Computed values

[RPA@r2SCAN] rhombohedral Na2ZrSO6 (space group R-3) (remark: doubtful: it includes the strain energy of another functional's geometry): enthalpy of formation = -2.0 eV/atom
[SOGGA] rhombohedral Ba2SrTa2O8 (space group R-3m) (remark: doubtful: it includes the strain energy of another functional's geometry): enthalpy of formation = -2.9 eV/atom
[hybrid DFT (HSE06)] tetragonal Pd8Li (space group I4/mmm): enthalpy of formation = -0.2 eV/atom
[rev-vdW-DF2] trigonal Rh2In2Sn (space group P-3m1): enthalpy of formation = -0.4 eV/atom
[DFT-PBEsol] La2Pd5PtSi (space group Cm): enthalpy of formation = -0.9 eV/atom
[optB86b-vdW] Ru2PtAl4 (space group R-3m): enthalpy of formation = -0.6 eV/atom
[MACE-MPA-0 (machine-learned potential)] trigonal NiAgPd2In2 (space group P3m1): enthalpy of formation = -0.3 eV/atom
[hybrid DFT (HSE06)] orthorhombic Ni3Zn3Ga2 (space group Pmmm): enthalpy of formation = -0.3 eV/atom
[DFT (LDA)] rhombohedral MgLa2GeO6 (space group R-3): enthalpy of formation = -3.2 eV/atom
[DFT (r2SCAN)] InFeRh4Al2 (space group P4/mmm) (remark: not the ground state): enthalpy of formation = -0.7 eV/atom
[r2SCAN+rVV10] hexagonal InB2N3 (space group P6_3/m): enthalpy of formation = -0.7 eV/atom
[RPA@r2SCAN] Si5Sn (space group Cmmm) (remark: doubtful: it includes the strain energy of another functional's geometry): enthalpy of formation = 0.7 eV/atom
[PET-OMat-S (machine-learned potential)] rhombohedral InGaAl5Sb7 (space group R3m): enthalpy of formation = -0.1 eV/atom
[DFT (r2SCAN)] monoclinic ordered LiSn0.5Ge0.5O2 (space group Cm): enthalpy of formation = -1.9 eV/atom
[DFT-PBEsol] tetragonal CaAu4In2 (space group I4/mmm): enthalpy of formation = -0.4 eV/atom
[AM05] trigonal BaZrV2O8 (space group P-3m1) (remark: doubtful: it includes the strain energy of another functional's geometry): enthalpy of formation = -2.9 eV/atom
[hybrid DFT (HSE06)] orthorhombic tungsten diarsenide (space group Cmc2_1) (remark: doubtful: it includes the strain energy of another functional's geometry): enthalpy of formation = -0.1 eV/atom
[PET-MAD-S 1.6 (machine-learned potential)] tetragonal LaRhGa4Si2 (space group P4/mmm): enthalpy of formation = -0.6 eV/atom
[AM05] orthorhombic Pd7PbSb2 (space group Fmmm) (remark: doubtful: it includes the strain energy of another functional's geometry): enthalpy of formation = -0.3 eV/atom
[PET-MAD-S 1.6 (machine-learned potential)] NaCaLaBr6 (space group P3): enthalpy of formation = -2.3 eV/atom
[DFT-PBEsol] orthorhombic SrCaZnS3 (space group Cmcm): enthalpy of formation = -1.7 eV/atom
[DFT (r2SCAN)] monoclinic Ag2CdSnSTe3 (space group Cm), Cm-type order, 50% pairs of dissimilar atoms: enthalpy of formation = -0.3 eV/atom
[DFT-PBEsol] Zr2FeCoNi2GaAl (space group Pmm2): enthalpy of formation = -0.5 eV/atom
[MACE-MPA-0 (machine-learned potential)] rhombohedral ZnAlSbSe (space group R3m): enthalpy of formation = -0.4 eV/atom